LDA run on rhombohedral Bi (space group R-3m), (11-20) surface, 11.5 Å film finished: γ_surf = 0.53 J/m² [expt.: Bi (phase not stated): mean surface energy = 0.55 J/m² (523 K, approximate value)]
PBEsol run on Hf3Ge2 (space group P4/mbm), (100) slab, slab thickness = 10.7 Å finished: γ_surf = 2.38 J/m²
CHGNet 0.3.0 (machine-learned potential) run on arsenopyrite iron arsenic sulfide, (100) slab, slab thickness = 15.6 Å finished: γ_surf = 0.70 J/m²
SCAN run on beta-lithium sulfate, (001) slab, slab thickness = 7.9 Å (remark: doubtful: it includes the strain energy of another functional's geometry) finished: γ_surf = 0.32 J/m²
LDA run on MgNiO2 (space group R-3m), (11-20) slab, slab thickness = 6.0 Å (remark: doubtful: it includes the strain energy of another functional's geometry) finished: γ_surf = 2.30 J/m²
PET-OMat-S (machine-learned potential) run on FeSnAs (space group Pmn21), (100) slab, slab thickness = 7.5 Å finished: γ_surf = 0.97 J/m²
LDA run on Cd2ZnSSe2 (space group I-4m2), (100) surface, 6.3 Å film (remark: doubtful: it includes the strain energy of another functional's geometry) finished: γ_surf = 0.52 J/m²
PBEsol run on Ti3MoCN (space group Imm2), (010) surface, 4.2 Å film finished: γ_surf = 2.09 J/m²
PET-MAD-S 1.6 (machine-learned potential) run on LiCuClBr (space group P3m1), (11-20) slab, slab thickness = 3.9 Å finished: γ_surf = 0.15 J/m²
PBE run on Cs2PdF6 (space group Fm-3m), (110) slab, slab thickness = 12.6 Å (remark: doubtful: it includes the strain energy of another functional's geometry) finished: γ_surf = 0.17 J/m²
EAM (force field) run on PtCu5 (space group C2/m), (100) slab, slab thickness = 12.9 Å finished: γ_surf = 1.89 J/m²
r²SCAN run on tetragonal scheelite BiVO4 (space group I41/a), (001) surface, 8.7 Å film finished: γ_surf = 0.52 J/m²
revPBE run on AlInN2 (space group P4/mmm), (110) slab, slab thickness = 8.8 Å (remark: doubtful: it includes the strain energy of another functional's geometry) finished: γ_surf = 0.30 J/m²
PET-OMat-S (machine-learned potential) run on Co6MoSi6 (space group P6/mmm), (10-11) surface, 3.7 Å film finished: γ_surf = 1.84 J/m²
r²SCAN run on Ti (space group P6/mmm), (10-10) surface, 9.0 Å film finished: γ_surf = 2.30 J/m² [expt.: Ti (phase not stated): mean surface energy = 1.7 J/m² (high temperature, printed temperature unit doubtful)]
PBEsol run on TiGeSi (space group Fdd2), (010) slab, slab thickness = 8.6 Å finished: γ_surf = 1.97 J/m²
PBE run on Sc2InAl2N5 (space group C2/m), (110) surface, 8.8 Å film finished: γ_surf = 1.86 J/m²
rVV10 run on rock-salt zirconium nitride, (001) slab, slab thickness = 11.4 Å (remark: doubtful: it includes the strain energy of another functional's geometry) finished: γ_surf = 1.61 J/m²
LDA run on ilmenite nickel titanate (space group R-3), (0001) slab, slab thickness = 13.6 Å (remark: doubtful: it includes the strain energy of another functional's geometry) finished: γ_surf = 1.77 J/m²
PBEsol run on InCu3O2 (space group R-3m), (0001) slab, slab thickness = 16.2 Å finished: γ_surf = 0.16 J/m²
LDA run on aluminum niobate (space group P21), (100) slab, slab thickness = 14.6 Å (remark: doubtful: it includes the strain energy of another functional's geometry) finished: γ_surf = 1.54 J/m²
RPBE run on PtNiGeSi (space group Pmn21), (100) slab, slab thickness = 3.5 Å (remark: doubtful: it includes the strain energy of another functional's geometry) finished: γ_surf = 1.00 J/m²
SevenNet-0 (machine-learned potential) run on B2 cobalt aluminide, (110) slab, slab thickness = 6.0 Å finished: γ_surf = 2.09 J/m²
LDA+U run on TiO2 (space group P3121), (10-11) surface, 7.8 Å film (remark: doubtful: it includes the strain energy of another functional's geometry) finished: γ_surf = 0.21 J/m² [expt.: TiO2 (rutile, P42/mnm): mean surface energy = 2.2 J/m² (anhydrous surface)]
r²SCAN run on palladium tetrafluoride (space group I41md), (110) slab, slab thickness = 9.3 Å (remark: doubtful: it includes the strain energy of another functional's geometry) finished: γ_surf = 1.08 J/m²
PBE run on Ti2IrCo2Al (space group Amm2), (010) slab, slab thickness = 3.8 Å (remark: doubtful: it includes the strain energy of another functional's geometry) finished: γ_surf = 2.12 J/m²
PBE run on Cd2ZnSeTe2 (space group Imm2), (010) surface, 6.5 Å film (remark: doubtful: it includes the strain energy of another functional's geometry) finished: γ_surf = 0.31 J/m²
LDA run on RuCoNiSi6 (space group Imm2), (100) surface, 5.7 Å film (remark: doubtful: it includes the strain energy of another functional's geometry) finished: γ_surf = 1.90 J/m²
PET-MAD-S 1.6 (machine-learned potential) run on WZ aluminum arsenide, (10-10) slab, slab thickness = 17.4 Å finished: γ_surf = 0.75 J/m²
PBEsol run on RuRh (space group P-6m2), (11-20) surface, 5.4 Å film finished: γ_surf = 3.33 J/m²
PET-MAD-S 1.6 (machine-learned potential) run on CuPt-ordered In2AsSb (space group R3m), (11-20) surface, 6.6 Å film finished: γ_surf = 0.53 J/m²
PBEsol run on Heusler Co2MnGa (space group Fm-3m), (110) slab, slab thickness = 4.0 Å finished: γ_surf = 2.42 J/m²